Computed values

compound, space group, theory, result
In1 Sb3, No. 63, r2SCAN+rVV10, imaginary part of the interband dielectric function at 3 eV 13; imaginary part of the interband dielectric function at 5 eV 4.5
Ca1 La1 Sb4 Y2, No. 10, r2SCAN+rVV10, total DOS at the Fermi energy calculated with SOC 0.40 per eV per atom
YRuF6, R-3, r²SCAN, modulus of elasticity in shear 17.0 GPa; Young's modulus 34.1 GPa; Poisson's ratio 0.00; ρ_calc 4.12 g/cm³; bulk modulus B 7.4 GPa; universal anisotropy index A^U 7.5
Cr2 W3, No. 123, r²SCAN, plasma frequency 4.91 eV; root mean square (RMS) electron velocity on the Fermi surface 5.53 ×10⁵ m/s; interconnect figure of merit ρλ 12.1 ×10⁻¹⁶ Ω m²; lowest free-carrier plasma energy 4.51 eV; maximum plasma energy ħω_p 5.10 eV; best-axis ρλ 11.3 ×10⁻¹⁶ Ω m²